DFT results

reaction Ni(iPr-dad)2* → Ni(iPr-dad)* + iPr-dad* on Ni/Si-terminated NiSi(111) precovered with 2.6 Si per nm², 1.54 nm² cell, iPr-dad: 1,4-diisopropyl-1,4-diazabutadiene by harmonic transition-state theory on RPBE//rev-vdW-DF2 (remark: the saddle has no imaginary mode on a rigid slab; the surface itself rearranges; DFT didn't follow the whole path; may be too fast, as any rise to the separated fragments isn't counted; the reactant is unbound in this method, so this means little) → log10 of the forward rate constant in s⁻¹ (200 °C) 5.1, log10 of the forward rate constant in s⁻¹ (300 °C) 6.4, log10 of the forward rate constant in s⁻¹ (400 °C) 7.3
reaction CCHCHCHCHCC* → CHCHCHC* + CHCC* on Al/Cu-terminated θ-CuAl2(101) by harmonic transition-state theory on r2SCAN+rVV10//rev-vdW-DF2 (remark: the same calculation in rev-vdW-DF2 missed its lab check on barriers; the surface itself rearranges; the barrier may be far too high, as the path may not begin at the reactant's lowest pose) → log10 of the forward rate constant in s⁻¹ (200 °C) 0.5, log10 of the forward rate constant in s⁻¹ (300 °C) 2.6, log10 of the forward rate constant in s⁻¹ (400 °C) 4.1, log10 of the backward rate constant in s⁻¹ (300 °C, per site at unit coverages) 3.0
*SiCl3CH3 → *SiCl2CH3 + *Cl on the Co/Si-terminated CoSi2(110) facet by harmonic transition-state theory on optB88-vdW//rev-vdW-DF2 (remark: the same calculation in rev-vdW-DF2 missed its lab check on barriers) → log10 of the forward rate constant in s⁻¹ (200 °C) 4.8, log10 of the forward rate constant in s⁻¹ (300 °C) 6.0, log10 of the forward rate constant in s⁻¹ (400 °C) 6.9, log10 of the backward rate constant in s⁻¹ (300 °C, per site at unit coverages) 0.4, log10 of the reaction probability per collision from the gas (300 °C) -5.4
CH3CH2I* → CH3CHI* + H* on acac-precovered Ru(0001) (2.5 acac/nm²), 1.59 nm² cell, acac: acetylacetonate by harmonic transition-state theory on r2SCAN+rVV10//rev-vdW-DF2 (remark: the same calculation in rev-vdW-DF2 missed its lab check on clean surfaces' barriers; the barrier may be too high, as the path starts above the reactants' lowest state) → log10 of the forward rate constant in s⁻¹ (200 °C) -7.7, log10 of the forward rate constant in s⁻¹ (300 °C) -4.2, log10 of the forward rate constant in s⁻¹ (400 °C) -1.8, log10 of the backward rate constant in s⁻¹ (300 °C, per site at unit coverages) 3.9, log10 of the reaction probability per collision from the gas (300 °C, if the layer doesn't block it) -6.2
reaction ScCp2Cl* + H* → ScCpCl* + CpH* on Al/Sc-terminated Al3Sc(111) precovered with 10.3 H per nm², 2.03 nm² cell by harmonic transition-state theory on r2SCAN+rVV10//rev-vdW-DF2 (remark: the same calculation in rev-vdW-DF2 missed its lab check on clean surfaces' barriers; only an estimate, as no saddle converged; may be too fast, as any rise to the separated fragments isn't counted) → log10 of the forward rate constant in s⁻¹ (200 °C, per site at unit coverages) -3.5, log10 of the forward rate constant in s⁻¹ (300 °C, per site at unit coverages) -0.7, log10 of the forward rate constant in s⁻¹ (400 °C, per site at unit coverages) 1.3
transfer of CH3CH(CH2)CH3 from adsorbed Al(CH3CH(CH2)CH3)F to the Al-terminated Ni2Al3(10-11) surface leaving adsorbed AlF by harmonic transition-state theory on r2SCAN+rVV10//rev-vdW-DF2 (remark: the same calculation in rev-vdW-DF2 missed its lab check on barriers) → log10 of the forward rate constant in s⁻¹ (200 °C) 3.8, log10 of the forward rate constant in s⁻¹ (300 °C) 5.3, log10 of the forward rate constant in s⁻¹ (400 °C) 6.4, log10 of the backward rate constant in s⁻¹ (300 °C, per site at unit coverages) 2.8
reaction HI* → H* + I* on Mo(110) precovered with 1.1 PhMe per nm², 1.75 nm² cell by harmonic transition-state theory on optB88-vdW//rev-vdW-DF2 (remark: the same calculation in rev-vdW-DF2 missed its lab check on clean surfaces' barriers) → log10 of the forward rate constant in s⁻¹ (200 °C) 12.6, log10 of the forward rate constant in s⁻¹ (300 °C) 12.6, log10 of the forward rate constant in s⁻¹ (400 °C) 12.7, log10 of the backward rate constant in s⁻¹ (300 °C, per site at unit coverages) -8.9
reaction Hf(NH2)CpCl* + H* → Hf(NH2)(Cp)* + HCl* on Hf/N-terminated HfN(100) by harmonic transition-state theory on rev-vdW-DF2 (remark: this method missed its lab check on barriers; freeing the products takes more than this barrier; probably too high; only an estimate, as no saddle converged; a reactant or product has no intact minimum) → log10 of the forward rate constant in s⁻¹ (200 °C, per site at unit coverages) -15.3, log10 of the forward rate constant in s⁻¹ (300 °C, per site at unit coverages) -10.1, log10 of the forward rate constant in s⁻¹ (400 °C, per site at unit coverages) -6.5
reaction Sc(cyclo[CCHCHCHCH])CpCl* → ScCpCl* + cyclo[CCHCHCHCH]* on Sc/Si-terminated ScSi(010) (axes c < a < b) by harmonic transition-state theory on RPBE//rev-vdW-DF2 (remark: the saddle has no imaginary mode on a rigid slab; DFT didn't follow the whole path) → log10 of the forward rate constant in s⁻¹ (200 °C) 3.2, log10 of the forward rate constant in s⁻¹ (300 °C) 4.9, log10 of the forward rate constant in s⁻¹ (400 °C) 6.2, log10 of the backward rate constant in s⁻¹ (300 °C, per site at unit coverages) 9.6
dissociation of adsorbed SiH3Cl into adsorbed SiH2Cl and H on the Br-covered, Si-terminated NbSi2(10-12) surface (6.5 Br nm⁻²), 1.53 nm² cell by harmonic transition-state theory on RPBE//rev-vdW-DF2 (remark: the surface itself rearranges; the layer rearranges into a higher form than its reference, and a lower one may exist; getting through the layer probably has a higher barrier; the reactant is unbound in this method, so this means little) → log10 of the forward rate constant in s⁻¹ (200 °C) -2.8, log10 of the forward rate constant in s⁻¹ (300 °C) -0.4, log10 of the forward rate constant in s⁻¹ (400 °C) 1.3
the reaction BH2OC(CH3)(CHC(CH3)(O))* → BHOC(CH3)(CHC(CH3)(O))* + H* on Rh(211) by harmonic transition-state theory on rev-vdW-DF2 (remark: this method missed its lab check on barriers; a lower, chelated state may have been missed) → log10 of the forward rate constant in s⁻¹ (200 °C) 10.4, log10 of the forward rate constant in s⁻¹ (300 °C) 10.9, log10 of the forward rate constant in s⁻¹ (400 °C) 11.2
dissociation of adsorbed Si2H6 into SiH3SiH2* and H* on Si-terminated MoSi2(112) (tetragonal phase) bearing 4.0 PF3 per nm², 1.24 nm² cell by harmonic transition-state theory on RPBE//rev-vdW-DF2 (remark: the surface itself rearranges; the layer rearranges into a lower form than its reference; an adsorbed state may be short-lived; the layer has a lower arrangement that the search missed; counts from the reactant's rearranged layer; the top may be too high, as its layer is in a higher form than the reactant's; the search may have missed a lower arrangement of the layer; the reactant is unbound in this method, so this means little) → log10 of the forward rate constant in s⁻¹ (200 °C) 5.2, log10 of the forward rate constant in s⁻¹ (300 °C) 6.3, log10 of the forward rate constant in s⁻¹ (400 °C) 7.1